Relaxed structures from a DFT study of the etch step (*N)SiF3 + CH3F(g) → *N(CH3) + SiF4(g) (CH3F breaking the last Si-N back bond; once the site has reacted with 2 HF) on β-Si3N4(0001) with 6.0 F and 6.0 NH per nm²

They can include metastable forms, forms that only their symmetry keeps from distorting, and reference structures, such as a clean host or a free molecule. Many lattices were held, and may come from another functional. Learned potentials proposed many of the starting structures, and made any amorphous part.

A slab (1 C, 12 F, 32 H, 60 N and 45 Si atoms), relaxed in r2SCAN+rVV10 with the first 60 atoms held:
150
Lattice="13.1581 0 0 -6.5791 11.3953 0 0 0 27.5" pbc="T T F"
H 10.91 0.98 6
H 6.86 1.36 6
H 1.97 1.46 6
H 4.33 4.77 6
H 0.28 5.16 6
H 8.55 5.26 6
H -2.25 8.57 6
H 6.86 8.96 6
H 1.97 9.06 6
H 4.55 1.87 6.36
H -0.66 2.73 6.36
H 9.27 3 6.36
H -2.03 5.66 6.36
H 5.92 6.52 6.36
H 2.69 6.8 6.36
H 4.55 9.46 6.36
H -0.66 10.32 6.36
H -3.89 10.6 6.36
N 8.77 0 7.2
Si 10.49 0.21 7.2
Si 7.73 1.38 7.2
Si 1.52 2.21 7.2
N -0.2 2.39 7.2
N 4.61 2.43 7.2
N 8.75 2.78 7.2
N 2.19 3.8 7.2
Si 3.91 4.01 7.2
Si 1.15 5.18 7.2
Si 8.1 6.01 7.2
N -1.97 6.22 7.2
N 6.38 6.19 7.2
N 2.17 6.58 7.2
N 8.768 7.6 7.2
Si -2.67 7.81 7.2
Si 7.73 8.98 7.2
Si 1.52 9.8 7.2
N -0.2 9.99 7.2
N 4.61 10.02 7.2
N -4.41 10.38 7.2
N 4.39 0 8.65
N 10.98 1.02 8.65
N 1.97 1.37 8.65
N 6.78 1.41 8.65
Si 5.06 1.59 8.65
Si -1.15 2.42 8.65
Si 9.25 3.59 8.65
N -2.19 3.8 8.65
N 4.41 4.82 8.65
N 0.2 5.2 8.65
N 8.55 5.17 8.65
Si -1.52 5.39 8.65
Si 5.43 6.22 8.65
Si 2.67 7.38 8.65
N 4.39 7.6 8.65
N -2.17 8.62 8.65
N 1.97 8.97 8.65
N 6.78 9 8.65
Si 5.06 9.19 8.65
Si -1.15 10.02 8.65
Si -3.91 11.18 8.65
N 8.769 0.005 10.103
Si 10.485 0.202 10.091
Si 7.737 1.391 10.094
Si 1.501 2.205 10.097
N -0.224 2.396 10.102
N 4.635 2.423 10.104
N 8.757 2.798 10.105
Si 3.914 3.997 10.103
Si 1.162 5.177 10.102
Si 8.091 6.007 10.093
N -1.936 6.22 10.109
N 6.361 6.179 10.105
N 2.174 6.59 10.101
N -4.381 7.59 10.106
Si -2.662 7.8 10.095
Si 7.744 8.977 10.09
Si 1.509 9.813 10.089
N -0.215 9.982 10.101
N 4.623 10.015 10.103
N -4.387 10.369 10.096
N 2.198 3.793 10.153
N 10.95 1.025 11.534
N 2.005 1.332 11.455
N 6.794 1.384 11.542
N 8.578 5.198 11.534
N -2.197 8.623 11.54
N 1.992 9.002 11.532
N 6.804 8.982 11.54
Si 5.073 1.583 11.567
Si -1.17 2.414 11.564
Si 9.252 3.608 11.567
N 4.362 4.828 11.56
N 0.24 5.148 11.565
Si -1.486 5.387 11.574
Si 5.42 6.214 11.57
Si 2.668 7.414 11.555
Si 5.087 9.191 11.567
Si -1.15 9.999 11.571
Si -3.894 11.173 11.563
N -2.188 3.809 11.659
N 4.39 7.604 11.661
N -2.176 11.385 11.667
H 2.119 1.928 12.267
N 4.583 2.483 12.946
N 8.709 2.745 12.941
N 6.456 6.19 12.927
N -1.974 6.291 12.939
N 2.124 6.559 12.927
N 4.616 10.097 12.941
Si 10.457 0.225 12.977
Si 7.736 1.362 12.979
N -0.222 2.39 12.994
Si 3.961 4.052 13.037
Si 1.157 5.177 13.024
Si 8.138 6.028 12.974
Si -2.681 7.825 12.983
Si 7.744 8.957 12.984
Si 1.543 9.816 12.981
N -0.14 9.952 12.952
N -4.441 10.339 12.957
N 8.767 0.001 13.13
N -4.373 7.604 13.139
H 0.216 1.488 13.16
N 2.271 3.923 13.502
H 4.609 1.919 13.792
H -0.801 2.598 13.802
H 9.124 3.048 13.815
H -1.932 5.775 13.81
H 5.998 6.427 13.798
H 2.629 6.801 13.773
H 4.647 9.576 13.809
H -0.611 10.301 13.782
H -3.901 10.566 13.787
F 8.62 5.198 14.25
F 0.142 5.252 14.25
F 10.914 1.021 14.285
F 6.798 1.367 14.27
F 4.573 4.881 14.257
F -2.21 8.634 14.275
F 6.775 8.933 14.255
F 2.061 8.998 14.25
F 1.938 1.361 14.486
F 4.394 0.032 14.833
Si 1.997 2.907 14.829
F 0.733 3.199 15.71
F 3.247 2.979 15.801
C -2.005 11.323 16.226
H -1.725 10.292 16.445
H 5.361 0.625 16.511
H 3.63 0.188 16.705

A slab (1 C, 8 F, 32 H, 60 N and 44 Si atoms), relaxed in r2SCAN+rVV10 with the first 60 atoms held:
145
Lattice="13.1581 0 0 -6.5791 11.3953 0 0 0 27.5" pbc="T T F"
H 10.91 0.98 6
H 6.86 1.36 6
H 1.97 1.46 6
H 4.33 4.77 6
H 0.28 5.16 6
H 8.55 5.26 6
H -2.25 8.57 6
H 6.86 8.96 6
H 1.97 9.06 6
H 4.55 1.87 6.36
H -0.66 2.73 6.36
H 9.27 3 6.36
H -2.03 5.66 6.36
H 5.92 6.52 6.36
H 2.69 6.8 6.36
H 4.55 9.46 6.36
H -0.66 10.32 6.36
H -3.89 10.6 6.36
N 8.77 0 7.2
Si 10.49 0.21 7.2
Si 7.73 1.38 7.2
Si 1.52 2.21 7.2
N -0.2 2.39 7.2
N 4.61 2.43 7.2
N 8.75 2.78 7.2
N 2.19 3.8 7.2
Si 3.91 4.01 7.2
Si 1.15 5.18 7.2
Si 8.1 6.01 7.2
N -1.97 6.22 7.2
N 6.38 6.19 7.2
N 2.17 6.58 7.2
N 8.768 7.6 7.2
Si -2.67 7.81 7.2
Si 7.73 8.98 7.2
Si 1.52 9.8 7.2
N -0.2 9.99 7.2
N 4.61 10.02 7.2
N -4.41 10.38 7.2
N 4.39 0 8.65
N 10.98 1.02 8.65
N 1.97 1.37 8.65
N 6.78 1.41 8.65
Si 5.06 1.59 8.65
Si -1.15 2.42 8.65
Si 9.25 3.59 8.65
N -2.19 3.8 8.65
N 4.41 4.82 8.65
N 0.2 5.2 8.65
N 8.55 5.17 8.65
Si -1.52 5.39 8.65
Si 5.43 6.22 8.65
Si 2.67 7.38 8.65
N 4.39 7.6 8.65
N -2.17 8.62 8.65
N 1.97 8.97 8.65
N 6.78 9 8.65
Si 5.06 9.19 8.65
Si -1.15 10.02 8.65
Si -3.91 11.18 8.65
N 8.772 0.002 10.099
Si 10.487 0.201 10.09
Si 7.741 1.387 10.089
Si 1.501 2.209 10.097
N -0.224 2.389 10.1
N 4.636 2.419 10.107
N 8.753 2.799 10.106
N 2.199 3.795 10.144
Si 3.915 3.998 10.104
Si 1.16 5.176 10.103
Si 8.09 6.009 10.092
N -1.941 6.219 10.11
N 6.362 6.186 10.105
N 2.174 6.589 10.098
N -4.383 7.595 10.106
Si -2.664 7.798 10.093
Si 7.742 8.981 10.092
Si 1.514 9.811 10.089
N -0.213 9.979 10.103
N 4.624 10.014 10.104
N -4.393 10.379 10.104
N 10.945 1.026 11.531
N 2.024 1.352 11.467
N 6.8 1.363 11.535
N 8.574 5.202 11.538
N -2.203 8.624 11.537
N 2.004 9 11.528
N 6.802 8.989 11.543
Si 5.084 1.576 11.565
Si -1.174 2.416 11.561
Si 9.244 3.608 11.57
N 4.373 4.828 11.557
N 0.233 5.146 11.557
Si -1.484 5.385 11.576
Si 5.419 6.214 11.569
Si 2.66 7.4 11.56
Si 5.08 9.188 11.569
Si -1.144 9.991 11.573
Si -3.892 11.185 11.568
N -2.197 3.809 11.664
N 4.384 7.6 11.669
N -2.172 11.377 11.687
H 2.205 1.995 12.236
N 4.622 2.479 12.939
N 8.689 2.745 12.944
N 6.452 6.193 12.932
N -1.961 6.297 12.948
N 2.095 6.542 12.922
N -0.126 9.926 12.949
N 4.618 10.099 12.943
Si 10.464 0.228 12.976
Si 7.735 1.347 12.976
N -0.21 2.422 12.963
Si 3.968 4.039 13.028
Si 1.166 5.118 13.017
Si 8.134 6.033 12.975
Si -2.681 7.823 12.979
Si 7.737 8.962 12.987
Si 1.561 9.806 12.978
N -4.457 10.365 12.977
H 0.348 1.591 13.119
N -4.373 7.612 13.139
N 2.195 11.392 13.131
N 2.304 3.902 13.434
H 4.755 1.98 13.811
H -0.74 2.62 13.802
H 9.114 3.043 13.815
H -1.908 5.782 13.818
H 5.99 6.432 13.801
H 2.619 6.761 13.764
H 4.635 9.573 13.809
H -0.591 10.171 13.815
H -3.843 10.481 13.776
F 2.077 8.991 14.248
F 10.92 1.033 14.279
F 6.776 1.325 14.256
H 2.161 1.952 14.328
F 4.601 4.802 14.289
F 0.154 5.146 14.258
F 8.62 5.208 14.253
F -2.227 8.681 14.251
F 6.773 8.929 14.26
C 2.114 3.014 14.601
H 1.152 3.198 15.073
H 2.885 3.197 15.358

A slab (1 C, 8 F, 32 H, 60 N and 44 Si atoms), relaxed in r2SCAN+rVV10 with the first 60 atoms held:
145
Lattice="13.1581 0 0 -6.5791 11.3953 0 0 0 27.5" pbc="T T F"
H 10.91 0.98 6
H 6.86 1.36 6
H 1.97 1.46 6
H 4.33 4.77 6
H 0.28 5.16 6
H 8.55 5.26 6
H -2.25 8.57 6
H 6.86 8.96 6
H 1.97 9.06 6
H 4.55 1.87 6.36
H -0.66 2.73 6.36
H 9.27 3 6.36
H -2.03 5.66 6.36
H 5.92 6.52 6.36
H 2.69 6.8 6.36
H 4.55 9.46 6.36
H -0.66 10.32 6.36
H -3.89 10.6 6.36
N 8.77 0 7.2
Si 10.49 0.21 7.2
Si 7.73 1.38 7.2
Si 1.52 2.21 7.2
N -0.2 2.39 7.2
N 4.61 2.43 7.2
N 8.75 2.78 7.2
N 2.19 3.8 7.2
Si 3.91 4.01 7.2
Si 1.15 5.18 7.2
Si 8.1 6.01 7.2
N -1.97 6.22 7.2
N 6.38 6.19 7.2
N 2.17 6.58 7.2
N 8.768 7.6 7.2
Si -2.67 7.81 7.2
Si 7.73 8.98 7.2
Si 1.52 9.8 7.2
N -0.2 9.99 7.2
N 4.61 10.02 7.2
N -4.41 10.38 7.2
N 4.39 0 8.65
N 10.98 1.02 8.65
N 1.97 1.37 8.65
N 6.78 1.41 8.65
Si 5.06 1.59 8.65
Si -1.15 2.42 8.65
Si 9.25 3.59 8.65
N -2.19 3.8 8.65
N 4.41 4.82 8.65
N 0.2 5.2 8.65
N 8.55 5.17 8.65
Si -1.52 5.39 8.65
Si 5.43 6.22 8.65
Si 2.67 7.38 8.65
N 4.39 7.6 8.65
N -2.17 8.62 8.65
N 1.97 8.97 8.65
N 6.78 9 8.65
Si 5.06 9.19 8.65
Si -1.15 10.02 8.65
Si -3.91 11.18 8.65
N 8.773 0.01 10.102
Si 10.491 0.207 10.096
Si 7.738 1.393 10.091
Si 1.5 2.202 10.096
N -0.223 2.395 10.098
N 4.639 2.421 10.106
N 8.749 2.8 10.102
N 2.196 3.792 10.149
Si 3.911 3.996 10.101
Si 1.158 5.174 10.111
Si 8.09 6.005 10.094
N -1.932 6.222 10.11
N 6.36 6.18 10.106
N 2.169 6.592 10.103
N -4.381 7.589 10.106
Si -2.663 7.796 10.093
Si 7.745 8.975 10.09
Si 1.516 9.82 10.086
N -0.212 9.979 10.103
N 4.626 10.018 10.104
N -4.386 10.368 10.098
N 2.062 1.34 11.442
N 10.95 1.023 11.547
N 6.796 1.38 11.541
N 8.569 5.197 11.539
Si 2.674 7.423 11.547
N -2.2 8.616 11.54
N 2.012 9.014 11.524
N 6.806 8.99 11.542
Si 5.077 1.575 11.565
Si -1.17 2.407 11.573
Si 9.249 3.607 11.564
N -2.197 3.807 11.622
N 4.353 4.833 11.556
N 0.238 5.141 11.586
Si -1.491 5.378 11.576
Si 5.416 6.21 11.569
Si 5.087 9.193 11.566
Si -1.14 9.982 11.574
Si -3.883 11.168 11.56
N 4.394 7.605 11.656
N -2.164 11.369 11.689
H 2.272 1.945 12.23
N 4.576 2.478 12.934
N 8.709 2.742 12.944
H 0.677 2.77 12.91
N 6.444 6.18 12.935
N -1.971 6.282 12.949
N 2.118 6.602 12.93
N 4.613 10.092 12.942
Si 10.455 0.221 12.986
Si 7.736 1.359 12.979
N -0.239 2.352 12.989
Si 3.924 4.04 13.018
Si 1.162 5.219 13.05
Si 8.128 6.024 12.979
Si -2.684 7.812 12.98
Si 7.741 8.958 12.986
Si 1.561 9.81 12.98
N -0.125 9.914 12.952
N -4.448 10.355 12.972
N 8.766 0 13.138
N -4.377 7.603 13.138
H -0.128 1.449 13.43
N 2.244 3.925 13.433
H 4.714 1.985 13.809
H 9.207 2.986 13.793
H -1.946 5.752 13.812
H 5.982 6.419 13.805
H 2.627 6.848 13.772
H 4.636 9.565 13.808
H -0.591 10.16 13.816
H -3.832 10.473 13.77
F 6.764 1.341 14.25
F 10.932 1.01 14.283
F 4.543 4.808 14.282
F 8.611 5.204 14.257
F 0.184 5.28 14.306
F -2.229 8.669 14.252
F 6.773 8.93 14.257
F 2.083 9.003 14.255
H 2.271 2.075 14.511
C 2.073 3.139 14.688
H 1.053 3.228 15.054
H 2.75 3.488 15.474

A slab (1 C, 8 F, 32 H, 60 N and 44 Si atoms), relaxed in r2SCAN+rVV10 with the first 60 atoms held:
145
Lattice="13.1581 0 0 -6.5791 11.3953 0 0 0 27.5" pbc="T T F"
H 10.91 0.98 6
H 6.86 1.36 6
H 1.97 1.46 6
H 4.33 4.77 6
H 0.28 5.16 6
H 8.55 5.26 6
H -2.25 8.57 6
H 6.86 8.96 6
H 1.97 9.06 6
H 4.55 1.87 6.36
H -0.66 2.73 6.36
H 9.27 3 6.36
H -2.03 5.66 6.36
H 5.92 6.52 6.36
H 2.69 6.8 6.36
H 4.55 9.46 6.36
H -0.66 10.32 6.36
H -3.89 10.6 6.36
N 8.77 0 7.2
Si 10.49 0.21 7.2
Si 7.73 1.38 7.2
Si 1.52 2.21 7.2
N -0.2 2.39 7.2
N 4.61 2.43 7.2
N 8.75 2.78 7.2
N 2.19 3.8 7.2
Si 3.91 4.01 7.2
Si 1.15 5.18 7.2
Si 8.1 6.01 7.2
N -1.97 6.22 7.2
N 6.38 6.19 7.2
N 2.17 6.58 7.2
N 8.768 7.6 7.2
Si -2.67 7.81 7.2
Si 7.73 8.98 7.2
Si 1.52 9.8 7.2
N -0.2 9.99 7.2
N 4.61 10.02 7.2
N -4.41 10.38 7.2
N 4.39 0 8.65
N 10.98 1.02 8.65
N 1.97 1.37 8.65
N 6.78 1.41 8.65
Si 5.06 1.59 8.65
Si -1.15 2.42 8.65
Si 9.25 3.59 8.65
N -2.19 3.8 8.65
N 4.41 4.82 8.65
N 0.2 5.2 8.65
N 8.55 5.17 8.65
Si -1.52 5.39 8.65
Si 5.43 6.22 8.65
Si 2.67 7.38 8.65
N 4.39 7.6 8.65
N -2.17 8.62 8.65
N 1.97 8.97 8.65
N 6.78 9 8.65
Si 5.06 9.19 8.65
Si -1.15 10.02 8.65
Si -3.91 11.18 8.65
N 8.772 0.002 10.099
Si 10.487 0.2 10.09
Si 7.741 1.387 10.089
Si 1.501 2.209 10.097
N -0.224 2.39 10.1
N 4.636 2.418 10.107
N 8.753 2.799 10.106
N 2.199 3.795 10.144
Si 3.915 3.998 10.104
Si 1.16 5.177 10.103
Si 8.09 6.009 10.092
N -1.941 6.219 10.11
N 6.362 6.187 10.105
N 2.174 6.589 10.098
N -4.382 7.594 10.107
Si -2.664 7.798 10.093
Si 7.743 8.981 10.092
Si 1.513 9.811 10.089
N -0.213 9.979 10.103
N 4.624 10.014 10.104
N -4.392 10.379 10.104
N 10.947 1.025 11.531
N 2.022 1.351 11.466
N 6.8 1.364 11.535
N 8.574 5.202 11.538
N -2.203 8.624 11.537
N 2.004 8.999 11.528
N 6.802 8.99 11.543
Si 5.084 1.576 11.564
Si -1.174 2.416 11.561
Si 9.244 3.608 11.57
N 4.374 4.828 11.557
N 0.233 5.147 11.558
Si -1.483 5.386 11.576
Si 5.42 6.214 11.569
Si 2.66 7.4 11.56
Si 5.08 9.188 11.569
Si -1.144 9.991 11.573
Si -3.893 11.185 11.568
N -2.197 3.81 11.664
N 4.384 7.6 11.669
N -2.173 11.377 11.687
H 2.197 1.992 12.238
N 4.621 2.478 12.939
N 8.69 2.745 12.944
N 6.452 6.194 12.932
N -1.961 6.297 12.948
N 2.097 6.541 12.922
N -0.126 9.928 12.949
N 4.618 10.099 12.943
Si 10.464 0.228 12.976
Si 7.735 1.348 12.976
N -0.211 2.424 12.964
Si 3.969 4.039 13.028
Si 1.167 5.117 13.018
Si 8.134 6.034 12.975
Si -2.68 7.823 12.979
Si 7.737 8.962 12.987
Si 1.56 9.807 12.978
N -4.457 10.365 12.977
H 0.333 1.586 13.133
N -4.373 7.612 13.139
N 2.195 11.392 13.131
N 2.305 3.903 13.436
H 4.741 1.974 13.809
H -0.739 2.644 13.798
H 9.116 3.042 13.814
H -1.91 5.782 13.818
H 5.991 6.435 13.801
H 2.625 6.756 13.762
H 4.63 9.571 13.808
H -0.592 10.173 13.815
H -3.841 10.48 13.775
F 2.075 8.99 14.249
F 10.921 1.033 14.279
F 6.777 1.325 14.257
H 2.141 1.949 14.32
F 4.602 4.803 14.289
F 0.153 5.144 14.257
F 8.62 5.208 14.253
F -2.227 8.681 14.251
F 6.773 8.929 14.26
C 2.115 3.011 14.598
H 1.162 3.207 15.085
H 2.899 3.176 15.348

A slab (1 C, 8 F, 32 H, 60 N and 44 Si atoms), relaxed in r2SCAN+rVV10 with the first 60 atoms held:
145
Lattice="13.1581 0 0 -6.5791 11.3953 0 0 0 27.5" pbc="T T F"
H 10.91 0.98 6
H 6.86 1.36 6
H 1.97 1.46 6
H 4.33 4.77 6
H 0.28 5.16 6
H 8.55 5.26 6
H -2.25 8.57 6
H 6.86 8.96 6
H 1.97 9.06 6
H 4.55 1.87 6.36
H -0.66 2.73 6.36
H 9.27 3 6.36
H -2.03 5.66 6.36
H 5.92 6.52 6.36
H 2.69 6.8 6.36
H 4.55 9.46 6.36
H -0.66 10.32 6.36
H -3.89 10.6 6.36
N 8.77 0 7.2
Si 10.49 0.21 7.2
Si 7.73 1.38 7.2
Si 1.52 2.21 7.2
N -0.2 2.39 7.2
N 4.61 2.43 7.2
N 8.75 2.78 7.2
N 2.19 3.8 7.2
Si 3.91 4.01 7.2
Si 1.15 5.18 7.2
Si 8.1 6.01 7.2
N -1.97 6.22 7.2
N 6.38 6.19 7.2
N 2.17 6.58 7.2
N 8.768 7.6 7.2
Si -2.67 7.81 7.2
Si 7.73 8.98 7.2
Si 1.52 9.8 7.2
N -0.2 9.99 7.2
N 4.61 10.02 7.2
N -4.41 10.38 7.2
N 4.39 0 8.65
N 10.98 1.02 8.65
N 1.97 1.37 8.65
N 6.78 1.41 8.65
Si 5.06 1.59 8.65
Si -1.15 2.42 8.65
Si 9.25 3.59 8.65
N -2.19 3.8 8.65
N 4.41 4.82 8.65
N 0.2 5.2 8.65
N 8.55 5.17 8.65
Si -1.52 5.39 8.65
Si 5.43 6.22 8.65
Si 2.67 7.38 8.65
N 4.39 7.6 8.65
N -2.17 8.62 8.65
N 1.97 8.97 8.65
N 6.78 9 8.65
Si 5.06 9.19 8.65
Si -1.15 10.02 8.65
Si -3.91 11.18 8.65
N 8.772 0.002 10.099
Si 10.487 0.2 10.089
Si 7.741 1.387 10.089
Si 1.501 2.209 10.097
N -0.224 2.39 10.1
N 4.636 2.418 10.107
N 8.754 2.798 10.106
N 2.199 3.795 10.144
Si 3.915 3.998 10.104
Si 1.16 5.176 10.103
Si 8.09 6.009 10.092
N -1.941 6.219 10.11
N 6.362 6.187 10.105
N 2.174 6.589 10.098
N -4.382 7.594 10.106
Si -2.664 7.799 10.093
Si 7.743 8.981 10.092
Si 1.513 9.811 10.089
N -0.214 9.98 10.103
N 4.624 10.014 10.104
N -4.392 10.379 10.104
N 10.948 1.025 11.531
N 2.021 1.351 11.466
N 6.8 1.364 11.535
N 8.574 5.202 11.537
N -2.203 8.624 11.537
N 2.003 8.999 11.528
N 6.801 8.99 11.542
Si 5.084 1.576 11.565
Si -1.174 2.416 11.561
Si 9.244 3.608 11.57
N 4.374 4.828 11.557
N 0.233 5.146 11.557
Si -1.483 5.386 11.576
Si 5.42 6.214 11.569
Si 2.66 7.4 11.56
Si 5.08 9.188 11.569
Si -1.145 9.991 11.573
Si -3.894 11.185 11.568
N -2.196 3.81 11.664
N 4.384 7.6 11.669
N -2.173 11.377 11.687
H 2.19 1.991 12.24
N 4.621 2.479 12.939
N 8.69 2.745 12.944
N 6.452 6.194 12.932
N -1.961 6.297 12.947
N 2.097 6.541 12.922
N -0.126 9.927 12.949
N 4.617 10.098 12.942
Si 10.464 0.228 12.976
Si 7.735 1.348 12.975
N -0.212 2.423 12.965
Si 3.968 4.039 13.028
Si 1.167 5.117 13.017
Si 8.134 6.034 12.975
Si -2.681 7.824 12.978
Si 7.737 8.962 12.986
Si 1.56 9.807 12.977
N -4.459 10.366 12.977
H 0.324 1.583 13.142
N -4.373 7.612 13.139
N 2.195 11.392 13.131
N 2.304 3.903 13.435
H 4.741 1.974 13.809
H -0.742 2.652 13.796
H 9.115 3.043 13.815
H -1.909 5.782 13.818
H 5.991 6.433 13.801
H 2.624 6.757 13.762
H 4.623 9.568 13.807
H -0.591 10.174 13.815
H -3.842 10.48 13.776
F 2.076 8.991 14.248
F 10.921 1.031 14.279
F 6.777 1.325 14.256
H 2.155 1.95 14.323
F 4.601 4.803 14.289
F 0.153 5.144 14.256
F 8.621 5.208 14.252
F -2.228 8.681 14.251
F 6.772 8.929 14.259
C 2.114 3.012 14.599
H 1.155 3.198 15.075
H 2.889 3.188 15.355
